Computed values

r²SCAN+rVV10 run on amorphous SiO2 with 4.1 × 10¹⁴ Si-CH3 groups/cm², etch step (*O)2Si(CH3)2 + HF(g) → (*O)2SiF(CH3) + CH4(g) (HF replacing CH3), Si site, starting coordination 2 O (1.64, 1.65 Å) + 2 C (1.84, 1.85 Å), rupture of the 1.84 Å bond, lateral cell area 1.45 nm² (remark: may include the release of crowding strain; one patch of a glass that a learned potential made; one site of one small amorphous model) finished: computed electronic gap of the thin product slab (surface states included, no gas-phase products present) = 6.44 eV
RPBE//rev-vdW-DF2 run on SiBrCl3 adsorbed on Si-terminated TiSi(210) (axes b < c < a) (remark: the same calculation in rev-vdW-DF2 missed its lab check) finished: adsorption energy, with more negative values meaning stronger binding = 0.15 eV, formation energy (gas-phase reference states: HCl, SiH4, HBr, H2) = -2.56 eV
r²SCAN run on amorphous mixed oxide of indium, gallium and zinc in the atomic proportions 1:1:2, Zn atom (bonded to 4 O; 4.00 Å from the defect) at an O vacancy (charge 0; the missing O was bonded to 1 Ga and 3 Zn; nearest metals Ga at 1.4 Å, Zn at 1.7 Å, Zn at 2.0 Å, Zn at 2.2 Å and In at 2.9 Å) (remark: such values missed their lab check; a learned potential made the glass) finished: QCC C_Q for Zn-67 = 22.1 MHz, quadrupolar asymmetry = 0.59
LAK ΔSCF on r²SCAN geometries run on a-Ga-Zn-O (cation ratio Ga:Zn = 5:1), O atom (of a hydroxyl; neighbours Ga at 1.96 Å (which has 5 O), Ga at 2.02 Å (5 O), Ga at 2.30 Å (5 O); H at 0.974 Å; 0.97 Å from the defect) at interstitial H (charge -1; as a hydroxyl; nearest metals Ga at 2.5 Å, Ga at 2.6 Å, Ga at 2.6 Å, Ga at 2.7 Å and Ga at 2.8 Å) (remark: a learned potential made the glass; metals trap two of the electrons, and in HSE06 such forms are almost never as stable as charge +1; without the cell's charged background, about 0.2 eV higher per unit of positive charge) finished: O 1s core-level binding energy shift relative to the O average in the defect-free film = 1.79 eV